DFT results

Within r²SCAN, tetragonal HfTi3As2 (hafnium titanium arsenide) (space group I4mm) is found to have a lightness in the CIE L*a*b* color space of 76, a CIELAB a* (+ red, − green) of 1, a color parameter b* of 5 and a C*ab of 5.
Within r²SCAN, cubic Ni3Al7 intermetallic (space group Im-3m) is found to have a lightness in the CIE L*a*b* color space of 82, a CIELAB a* (+ red, − green) of 1, a color parameter b* of 3 and a C*ab of 3.
Within r²SCAN, DyRu2P2 (space group I4/mmm) is found to have a lightness in the CIE L*a*b* color space of 73, a CIELAB a* (+ red, − green) of 1, a color parameter b* of 5 and a C*ab of 5.
Within r²SCAN, tetragonal Mo2Ni9Zn intermetallic (space group P4/mmm) is found to have a lightness in the CIE L*a*b* color space of 85, a CIELAB a* (+ red, − green) of 0.00, a color parameter b* of 1 and a C*ab of 1.